Simulation summary

1. O-atom transfer Ir(CH2CHCH2)(CO)3(g) + N2O(g) → IrO(CH2CHCH2)(CO)3(g) + N2(g): ωB97X-D3(BJ) Hirshfeld atomic charge on iridium in reactant 1 0.07 e, internuclear distance of the reacting N–O bond in the second reactant 1.18 angstrom, Mayer's bond order for the reacting nitrogen-oxygen bond in the second-listed reactant 1.74, Hirshfeld partial charge on N at the reaction site of the second reactant 0.22 e